First-principles data

* monoclinic hafnia (space group P2_1/c), N–Cu complex (N_{O}–Cu_{i}), charge +1, spin 1/2, on the O site with 3 Hf at a mean 2.08 Å, about C1 symmetry: DD-PBE0 on HSE06 geometries spin population summed over all Cu atoms 0.56 electrons, spin population summed over all Hf atoms 0.00 electrons, spin population summed over all N atoms 0.14 electrons, spin population summed over all O atoms 0.29 electrons